Calculated properties

Q: What does ωB97M-V//ωB97X-D3(BJ) give for the gas-phase dissociation CoF2(OH) → CoF(OH) + F (remark: not checked against measurements)?
A: The bond dissociation energy at 0 K is 3.04 eV.

Q: What does B2GP-PLYP-D3(BJ)//ωB97X-D3(BJ) give for the gas-phase bond fission of PO₂F yielding POF + O (remark: not checked against measurements)?
A: The bond dissociation energy at 0 K is 4.63 eV.

Task: estimate the PBE0-D3(BJ)//ωB97X-D3(BJ) result for the gas-phase bond fission of ClO₃F yielding ClO₂F + O (remark: not checked against measurements).
Answer: bond dissociation energy at 0 K 2.23 eV

Q: What does r²SCAN-D4//ωB97X-D3(BJ) give for the gas-phase dissociation MoCp(CO)(NO) → MoCp(CO) + NO (remark: not checked against measurements; a ground state's spin is unsure)?
A: The bond dissociation energy at 0 K is 3.72 eV.

Task: estimate the B2GP-PLYP-D3(BJ)//ωB97X-D3(BJ) result for the C₂F₅ + CH₂OH dissociation channel of the isolated C₂F₅CH₂OH molecule (parent molecule: 2,2,3,3,3-pentafluoro-1-propanol) (remark: not checked against measurements).
Answer: bond dissociation energy at 0 K 3.83 eV

Task: estimate the ωB97M-V//ωB97X-D3(BJ) result for the gas-phase dissociation tBuSH → StBu + H (parent molecule: tert-butanethiol) (remark: not checked against measurements).
Answer: bond dissociation energy at 0 K 3.73 eV

Task: estimate the r²SCAN-D4//ωB97X-D3(BJ) result for the gas-phase dissociation Nb(NH2)3 → Nb(NH2)2 + NH2 (remark: not checked against measurements).
Answer: bond dissociation energy at 0 K 3.76 eV

Task: estimate the CCSD(T)//ωB97X-D3(BJ) result for the gas-phase dissociation SiH(NHtBu) → SiH + NHtBu (remark: not checked against measurements).
Answer: bond dissociation energy at 0 K 4.35 eV